Calculated properties

* monoclinic Ti5VC2N4 (space group Cm, #8): r2SCAN meta-GGA unit-cell edge length a 9.947 Å, b-axis length 2.997 Å, lattice parameter c 8.480 Å
* chalcopyrite ZnSiAs2 (space group I-42d), Ga substituting for Zn, 1 in 8: r2SCAN meta-GGA unit-cell edge length a 5.647 Å, lattice parameter c 10.84 Å, doped-site bond distance d_avg, averaged over the 4 nearest neighbours 2.471 Å, ΔV/V (per-atom volumes) 0.649 %
* triclinic Y6As2SbBi3 (space group P-1, #2): r2SCAN meta-GGA unit-cell edge length a 4.324 Å, b-axis length 8.712 Å, lattice parameter c 9.713 Å
* Li5PS (space group P4/mmm): r2SCAN meta-GGA unit-cell edge length a 4.065 Å, lattice parameter c 5.987 Å